Simulation summary

Q: What does r²SCAN give for FePtAuCu (I-4m2)?
A: The lattice parameter a is 3.957 Å, the length of lattice vector c is 7.278 Å, the crystal density is 14.90 g/cm3, the mean NN distance is 2.688 Å and the mean interatomic distance between gold and its 12 nearest neighbouring atoms is 2.725 Å.

Q: What does r²SCAN give for HfVRuNi (P4mm)?
A: The formation energy is -0.35 eV/atom.

Task: estimate the EAM (force field) result for WFePt2 (P4/mmm).
Answer: polycrystalline shear modulus in the Voigt-Reuss-Hill approximation 50.06 GPa, Hill-averaged Young's modulus 138.5 GPa, elastic tensor component C11 312.4 GPa, elastic tensor component C12 111.6 GPa, elastic tensor component C13 175.9 GPa and elastic tensor component C33 224.7 GPa

Q: What does PBEsol+DMFT give for Hf3Nb3Si2 (R-3) (2 + 2 superlattice)?
A: The largest lasting magnetic moment of any d shell in the paramagnetic regime is 0.129 Bohr magnetons, the max. d-shell μ_inst is 1.730 Bohr magnetons and the mass enhancement factor is 1.054.

Task: estimate the SOGGA result for Mn2Rh2Co2AlGa (P-4m2) (1/1 superlattice).
Answer: theoretical band gap 0.00 eV

Task: estimate the r²SCAN result for Ti2Co4CuRh (P4/mmm) (1/1 superlattice) (remark: doubtful).
Answer: transverse acoustic velocity vT in polycrystalline form 3.314 km s⁻¹ and elastic Debye temperature θD 477.8 K

Task: estimate the MACE-MPA-0 (machine-learned potential) result for Cs3CuAgI (Pmma) (2/2 superlattice).
Answer: bulk modulus 9 GPa

Q: What does r²SCAN give for Nb2Mo4Co3Ru3 (Pmm2) (2 + 2 superlattice)?
A: The total magnetic moment per atom is 0.26 μB/atom.